{"formula": "orthorhombic NbW2MoSe8", "sg": "Pmm2, No. 25", "case": "-1.5% (010) biaxial strain", "xc": "PBE+D3(BJ)", "E_strained − E_unstrained [meV/atom]": 6.635, "mean in-plane stress (negative in compression) [GPa]": -3.513}
{"formula": "trigonal Pt2ZnSe3", "sg": "P-3m1, No. 164", "xc": "LDA", "atomic volume [Å³/atom]": 19}
{"formula": "tetragonal KLaSn2O6", "sg": "P4/mmm, No. 123", "case": "uniaxial [001] strain of +2%, laterally clamped", "xc": "PBE+D3", "theoretical band gap [eV]": 1.1}
{"formula": "half-Heusler TiPtSn", "xc": "HSE06", "theoretical Eg (direct) [eV]": 2.230}
{"formula": "trigonal ordered Mg0.25Zn0.75O", "sg": "P3m1, No. 156", "case": "-2.4% (11-20) biaxial strain", "xc": "PET-OMat-S (machine-learned potential)", "remark": "without LO-TO splitting", "highest optical phonon frequency at Γ [cm⁻¹]": 582}
{"formula": "Sc3Ge2N3O4", "sg": "I-4m2", "case": "on the lattice of Sc3Si2N3O4", "xc": "PBEsol", "remark": "doubtful", "orientationally averaged effective hole mass (harmonic average) [m₀]": 1.080}
{"formula": "TiBr3", "case": "free-standing 2D crystal, uniaxial strain of +1.5% parallel to the shortest primitive vector", "xc": "r²SCAN", "magnetization M [μ_B/atom]": 0.2}
{"formula": "tetragonal RuRhNiAl3", "sg": "P4mm, No. 99", "xc": "PET-OMat-S (machine-learned potential)", "VRH shear modulus G [GPa]": 101.8, "aggregate Young's modulus Y (VRH) [GPa]": 256.8, "second-order elastic constant C11 [GPa]": 292.0, "second-order elastic constant C12 [GPa]": 126.1, "second-order elastic constant C13 [GPa]": 114.5, "second-order elastic constant C33 [GPa]": 317.9}
{"formula": "KTaO3", "sg": "Pnma", "measured": "KTaO3 (perovskite, Pm-3m): band gap 3.5 eV", "xc": "r²SCAN", "theoretical band gap [eV]": 2.2}
{"formula": "cubic NaO3I", "sg": "P213, No. 198", "xc": "PBEsol", "theoretical Eg (direct) [eV]": 3.797}
{"formula": "trigonal ordered TiSe1.5Te0.5", "sg": "P3m1, No. 156", "case": "ε_biax = +1% in the (0001) plane, all other strains zero", "xc": "PBE+D3(BJ)", "average nearest-neighbor distance [angstrom]": 2.601, "minimum distance from Ti to its nearest neighbors [angstrom]": 2.528, "longest center-to-vertex distance in the Ti coordination polyhedron [angstrom]": 2.800}
{"formula": "MoSeS", "sg": "P-3m1", "case": "-0.8% biaxial strain in the (0001) plane", "xc": "LDA", "average electron effective mass [m₀]": 0.62}